Calculated properties

[r2SCAN+rVV10] orthorhombic CsZnScSe3 in Cmcm: electron DOS effective mass = 2.8 m_e, effective density of states in the conduction band at 300 K = 1.2e+20 cm⁻³, energy offset of the second conduction band from the first = 0.03 eV, effective mass (holes) = 0.58 m_e, density of states effective mass of holes = 1.0 m_e, effective density of states in the valence band at 300 K = 2.6e+19 cm⁻³
[DFT-r2SCAN] tetragonal Rb4IO5 in I4: electron DOS effective mass = 3.8 m_e, effective density of states in the conduction band at 300 K = 1.9e+20 cm⁻³, splitting between the lowest CB and the next like-spin CB = 2.86 eV, effective mass (holes) = 26 m_e, density of states effective mass of holes = 18 m_e, effective density of states in the valence band at 300 K = 1.9e+21 cm⁻³
[r2SCAN+rVV10] rhombohedral BiSbTe2S in R3m: electron DOS effective mass = 0.12 m_e, effective density of states in the conduction band at 300 K = 1.1e+18 cm⁻³, energy offset of the second conduction band from the first = 0.56 eV, effective mass (holes) = 0.24 m_e, density of states effective mass of holes = 0.22 m_e, effective density of states in the valence band at 300 K = 2.7e+18 cm⁻³
[DFT-r2SCAN] triclinic Li6Nb2O7 in P-1: electron DOS effective mass = 1.1 m_e, effective density of states in the conduction band at 300 K = 2.7e+19 cm⁻³, energy offset of the second conduction band from the first = 0.89 eV, effective mass (holes) = 1.2 m_e, density of states effective mass of holes = 4.5 m_e, effective density of states in the valence band at 300 K = 2.4e+20 cm⁻³
[r2SCAN+U] tetragonal RbK2Ni2F7 in I4/mmm: electron DOS effective mass = 8.2 m_e, effective density of states in the conduction band at 300 K = 5.9e+20 cm⁻³, splitting between the lowest CB and the next like-spin CB = 0.00 eV, effective mass (holes) = 35 m_e, density of states effective mass of holes = 27 m_e, effective density of states in the valence band at 300 K = 3.6e+21 cm⁻³
[DFT-r2SCAN] monoclinic KAuH in C2/m: electron DOS effective mass = 0.68 m_e, effective density of states in the conduction band at 300 K = 1.4e+19 cm⁻³, energy offset of the second conduction band from the first = 1.85 eV, effective mass (holes) = 0.90 m_e, density of states effective mass of holes = 1.8 m_e, effective density of states in the valence band at 300 K = 5.8e+19 cm⁻³
[r2SCAN+rVV10] orthorhombic CsAlGeSe3 in Cmcm: electron DOS effective mass = 1.1 m_e, effective density of states in the conduction band at 300 K = 2.8e+19 cm⁻³, energy offset of the second conduction band from the first = 0.42 eV, effective mass (holes) = 0.37 m_e, density of states effective mass of holes = 0.79 m_e, effective density of states in the valence band at 300 K = 1.8e+19 cm⁻³
[r2SCAN+U] monoclinic Li3VCl6 in C2: electron DOS effective mass = 4.8 m_e, effective density of states in the conduction band at 300 K = 2.6e+20 cm⁻³, splitting between the lowest CB and the next like-spin CB = 1.42 eV, energy separation to the opposite-spin conduction band minimum = 1.24 eV, effective mass (holes) = 4.8 m_e, density of states effective mass of holes = 3.4 m_e
[DFT-r2SCAN] monoclinic Sr(HF2)F in P2_1/c: electron DOS effective mass = 0.57 m_e, effective density of states in the conduction band at 300 K = 1.1e+19 cm⁻³, energy offset of the second conduction band from the first = 1.76 eV, effective mass (holes) = 20 m_e, density of states effective mass of holes = 21 m_e, effective density of states in the valence band at 300 K = 2.5e+21 cm⁻³
[r2SCAN+U] tetragonal SrEuVO2Br2 in I4mm: electron DOS effective mass = 0.67 m_e, effective density of states in the conduction band at 300 K = 1.4e+19 cm⁻³, splitting between the lowest CB and the next like-spin CB = 0.23 eV, energy separation to the opposite-spin conduction band minimum = 0.24 eV, effective mass (holes) = 43 m_e, density of states effective mass of holes = 13 m_e
[r2SCAN+rVV10] tetragonal RbAg2Cd2Cl7 in I4/mmm: electron DOS effective mass = 0.49 m_e, effective density of states in the conduction band at 300 K = 8.6e+18 cm⁻³, energy offset of the second conduction band from the first = 1.21 eV, effective mass (holes) = 0.75 m_e, density of states effective mass of holes = 2.4 m_e, effective density of states in the valence band at 300 K = 9.2e+19 cm⁻³
[r2SCAN+rVV10] monoclinic Cs2Tl2Se3 in C2/m: electron DOS effective mass = 0.94 m_e, effective density of states in the conduction band at 300 K = 2.3e+19 cm⁻³, energy offset of the second conduction band from the first = 1.60 eV, effective mass (holes) = 0.92 m_e, density of states effective mass of holes = 2.1 m_e, effective density of states in the valence band at 300 K = 7.8e+19 cm⁻³
[DFT-r2SCAN] monoclinic MgSiAsP in Cc: electron DOS effective mass = 0.36 m_e, effective density of states in the conduction band at 300 K = 5.3e+18 cm⁻³, energy offset of the second conduction band from the first = 1.06 eV, effective mass (holes) = 0.47 m_e, density of states effective mass of holes = 0.46 m_e, effective density of states in the valence band at 300 K = 7.8e+18 cm⁻³
[r2SCAN+rVV10] KHg2RuCl8 in P-1: electron DOS effective mass = 20 m_e, effective density of states in the conduction band at 300 K = 2.2e+21 cm⁻³, splitting between the lowest CB and the next like-spin CB = 1.17 eV, effective mass (holes) = 5.1 m_e, density of states effective mass of holes = 8.4 m_e, effective density of states in the valence band at 300 K = 6.1e+20 cm⁻³
[DFT-r2SCAN] Li3SbS4 in I-42m: electron DOS effective mass = 1.9 m_e, effective density of states in the conduction band at 300 K = 6.4e+19 cm⁻³, energy offset of the second conduction band from the first = 1.03 eV, effective mass (holes) = 1.8 m_e, density of states effective mass of holes = 6.2 m_e, effective density of states in the valence band at 300 K = 3.9e+20 cm⁻³
[r2SCAN+U] MnP4O11 in P-1: electron DOS effective mass = 0.48 m_e, effective density of states in the conduction band at 300 K = 8.2e+18 cm⁻³, splitting between the lowest CB and the next like-spin CB = 1.18 eV, energy separation to the opposite-spin conduction band minimum = 0.01 eV, density of states effective mass of holes = 17 m_e, effective density of states in the valence band at 300 K = 1.8e+21 cm⁻³
[r2SCAN+rVV10] monoclinic TlSrAsS4 in P2_1/m: electron DOS effective mass = 0.94 m_e, effective density of states in the conduction band at 300 K = 2.3e+19 cm⁻³, energy offset of the second conduction band from the first = 0.28 eV, effective mass (holes) = 0.95 m_e, density of states effective mass of holes = 1.5 m_e, effective density of states in the valence band at 300 K = 4.6e+19 cm⁻³
[r2SCAN+rVV10] triclinic NaCuCl3 in P-1: electron DOS effective mass = 24 m_e, effective density of states in the conduction band at 300 K = 3e+21 cm⁻³, splitting between the lowest CB and the next like-spin CB = 0.06 eV, effective mass (holes) = 6.9 m_e, density of states effective mass of holes = 13 m_e, effective density of states in the valence band at 300 K = 1.1e+21 cm⁻³
[DFT-r2SCAN] orthorhombic LaTa3O9 in Pnma: electron DOS effective mass = 5.8 m_e, effective density of states in the conduction band at 300 K = 3.5e+20 cm⁻³, energy offset of the second conduction band from the first = 0.00 eV, effective mass (holes) = 2.5 m_e, density of states effective mass of holes = 2.4 m_e, effective density of states in the valence band at 300 K = 9.2e+19 cm⁻³
[r2SCAN+rVV10] SrSeO3 in P21/c: electron DOS effective mass = 4.8 m_e, effective density of states in the conduction band at 300 K = 2.6e+20 cm⁻³, energy offset of the second conduction band from the first = 0.00 eV, effective mass (holes) = 5.0 m_e, density of states effective mass of holes = 8.6 m_e, effective density of states in the valence band at 300 K = 6.3e+20 cm⁻³
[DFT-r2SCAN] Li7AmO6 in R3: electron DOS effective mass = 1.6 m_e, effective density of states in the conduction band at 300 K = 5e+19 cm⁻³, splitting between the lowest CB and the next like-spin CB = 0.52 eV, energy separation to the opposite-spin conduction band minimum = 1.89 eV, effective mass (holes) = 12 m_e, density of states effective mass of holes = 15 m_e
[r2SCAN+U] monoclinic Sr2CoTaO6 in C2/m: electron DOS effective mass = 5.3 m_e, effective density of states in the conduction band at 300 K = 3.1e+20 cm⁻³, energy offset of the second conduction band from the first = 0.00 eV, effective mass (holes) = 4.1 m_e, density of states effective mass of holes = 17 m_e, effective density of states in the valence band at 300 K = 1.8e+21 cm⁻³
[r2SCAN+U] triclinic MgGa2VO6 in P1: electron DOS effective mass = 3.8 m_e, effective density of states in the conduction band at 300 K = 1.9e+20 cm⁻³, splitting between the lowest CB and the next like-spin CB = 0.19 eV, energy separation to the opposite-spin conduction band minimum = 0.76 eV, effective mass (holes) = 7.3 m_e, density of states effective mass of holes = 9.0 m_e
[r2SCAN+rVV10] C6H16ClN in P31c: electron DOS effective mass = 5.8 m_e, effective density of states in the conduction band at 300 K = 3.5e+20 cm⁻³, energy offset of the second conduction band from the first = 0.53 eV, effective mass (holes) = 2.2 m_e, density of states effective mass of holes = 11 m_e, effective density of states in the valence band at 300 K = 9.6e+20 cm⁻³